* AlN(10-10), with one F on each top Al and one H on each top N, B atom (in BCl2; bonded to 2 Cl, and to F of the surface) of reacted BCl3 (split into BCl2F (with F from the slab, with no bond to the surface) and Cl (on Al)), coverage 1.08 per nm²: r2SCAN+rVV10 (remark: other products may be lower) minimum bond distance r_min(B–Cl) 1.73 angstrom, B-Cl bond length (max) 1.75 angstrom, d(B–F_surf) 1.33 angstrom, height along the surface normal, measured from the adsorbate-free slab's topmost heavy atom 1.9 angstrom
* a-Si3N4 terminated by F (4.3 nm⁻²) and NH (4.3 nm⁻²), B atom (bonded to 3 Cl, and to N of the surface) of intact adsorbed BCl3, coverage 0.86 per nm²: r2SCAN+rVV10 (remark: one small patch, and a learned potential made the glass; the surface is metastable, as it has a lower form) minimum bond distance r_min(B–Cl) 1.82 angstrom, B-Cl bond length (max) 1.86 angstrom, d(B–N_surf) 1.58 angstrom, height along the surface normal, measured from the adsorbate-free slab's topmost heavy atom 0.6 angstrom